formula; symmetry; system; method; ⟨d_NN⟩ [Å]; slab thickness between the outermost nuclei [Å]; shortest interatomic distance [Å]
tetragonal NiAl4(001); I4/m; t_film = 9.7 Å; DFT-PBE; 2.497; 8.611; 2.477
TaMoC2; P-6m2; (11-20) surface, 8.9 Å film; DFT-PBEsol; 2.110; 7.250; 1.990
cubic K2MoCl6(111); Fm-3m; t_film = 16.8 Å; DFT-PBEsol; 2.585; 13.99; 2.357
tetragonal CdO(001); P4_2/mnm; t_film = 3.6 Å; DFT (r2SCAN); 2.053; 1.967; 2.053